Calculated properties

Task: estimate the r²SCAN result for substitutional N on the O site in amorphous In-Zn-O (In:Zn = 1:3) (charge +1, as N bonded to an O, with O bonded to Zn at 2.10 Å, In at 2.13 Å, In at 2.55 Å, and N bonded to Zn at 1.96 Å, Zn at 1.96 Å, Zn at 2.06 Å, In at 2.46 Å) (remark: a learned potential made the glass; the holes would rather be in the valence band).
Answer: interatomic distance of the O–N bond 1.587 Å, highest defect-mode frequency in the harmonic, fixed-host approximation 664 cm^-1, Bader partial charge on that oxygen -0.88 e and Bader partial charge on that nitrogen -0.93 e

Task: estimate the rev-vdW-DF2 result for CH2NC adsorbed on Ru/Si-terminated CsCl-type RuSi(110).
Answer: net charge of the adsorbed species by Bader analysis -0.97 e, ΔΦ upon adsorption (1 adsorbate per 0.97 nm²) -0.81 eV and highest-frequency harmonic mode of the adsorbate 3142 cm^-1

Q: What does HSE give for As(Hf) in o-hafnia in Pca21 (remark: this method missed its lab check)?
A: The highest thermodynamically stable charge state is 1 e and the q_min (lowest stable charge state) is -1 e.

Q: What does rev-vdW-DF2 give for Ru(cyclo[CH2CHCHCHCHCH])(CO)3 adsorbed on Ru(0001) precovered with 7.5 CO per nm² (1.59 nm² cell)?
A: The net charge of the adsorbed species by Bader analysis is -0.88 e, the change in work function due to adsorption is -0.99 eV and the highest-frequency harmonic mode of the adsorbate is 3127 cm^-1.

Q: What does B3LYP-D4/C-PCM give for the third intermediate in the aqueous cleavage of the Si-Si bond of SiH3-SiH3 (a cluster model of silicon) by F⁻ (3 further explicit waters, etchant at 1 mol/L, associative path; at this point: with the bond broken and a new group on the center)?
A: The r(Si–Si_leaving) is 4.383 Å.

Q: What does r²SCAN+rVV10 give for Zn/Zr co-substituted wurtzite AlN with cation-site fractions of 8.33% Zn and 8.33% Zr ((0001) film at +2% biaxial strain, one quasi-random Al40Zn4Zr4N48 cell)?
A: The mean Z* of Al normal to the c axis is 2.59 e, the mean c-axis Born effective charge of Al is 2.77 e, the mean Z* of Zn normal to the c axis is 1.86 e, the mean c-axis Born effective charge of Zn is 2.02 e, the mean Z* of Zr normal to the c axis is 3.77 e and the mean c-axis Born effective charge of Zr is 4.48 e.

Task: estimate the rev-vdW-DF2 result for an ordered monolayer of the phosphonic acid C6H7O3P (R-PO(OH)2 → RPO3* + H2, R = phenyl) on bare Cu(111) (4.55 molecules per nm², 2 per cell) (remark: not checked against measurements).
Answer: reaction energy per molecule relative to the uncoated surface and gas-phase molecules (negative = favorable) -1.06 eV, SAM formation energy per area vs the unfunctionalized surface and gas-phase precursor (favorable when negative) -4.8 eV/nm² and work function Φ of the uncoated substrate 5.07 eV

Task: estimate the scalar-relativistic PBE0 result for an isolated pair of neutral Pd and In atoms (lowest electronic state found, relative to the separate atoms) (remark: not checked against measurements).
Answer: interaction energy at a separation of 0.35 Å 8707.1 eV, interaction energy at a separation of 0.4 Å 5992.3 eV, interaction energy at a separation of 0.45 Å 4319.6 eV, interaction energy at a separation of 0.5 Å 3210.1 eV, interaction energy at a separation of 0.6 Å 1831.6 eV and interaction energy at a separation of 0.7 Å 1045.5 eV

Task: estimate the RPBE result for tantalum monocarbide in Fm-3m (in tension along [100], other stresses relaxed) (remark: past the first instability in r2SCAN).
Answer: true tensile stress at 7.5% strain 32.2 GPa, true tensile stress at 10% strain 36.5 GPa, true tensile stress at 12.5% strain 38.6 GPa, true tensile stress at 15% strain 38.8 GPa, true tensile stress at 17.5% strain 38.2 GPa and true tensile stress at 20% strain 37.0 GPa

Task: estimate the RPBE//rev-vdW-DF2 result for the dissociation of adsorbed Al(N(CH3)2)2Br into adsorbed Al(N(CH3)2)2 and Br on Al-terminated Al3Ta(110) (remark: this method puts whole depositions too far uphill).
Answer: reaction energy E_rxn, non-interacting separate adsorbates 0.32 eV

Q: What does r²SCAN give for the Σ3 (110)/(114)[1-10] asymmetric tilt grain boundary in diamond-cubic Ge (remark: may depend on the cell's size)?
A: The radius of the largest empty sphere, measured to the nearest atom center is 3.06 Å.

Task: estimate the ωB97M-V//ωB97X-D3(BJ) result for gaseous Pt(CO)2(SMe2) (name: dicarbonyl(dimethyl sulfide)platinum) (remark: not checked against measurements).
Answer: vertical ionization energy 8.10 eV, AIE 7.29 eV, vertical electron affinity (VEA) 0.17 eV, adiabatic electron affinity EA_ad 0.32 eV and vertical electron detachment energy of the anion 0.55 eV